With harmonic transition-state theory on RPBE//rev-vdW-DF2, we obtain for the reaction SiH4* → SiH3* + H* on Mo(110) precovered with 4.5 N(CH3)2 per nm² (1.12 nm² cell) (remark: the layer rearranges into a higher form than its reference, and a lower one may exist) a log10 of the reverse rate constant in s⁻¹ at 300 °C, per site at unit coverages of 3.6 and a log10 of the probability of reaction per impinging gas molecule at 300 °C, provided the layer does not block it of -3.2.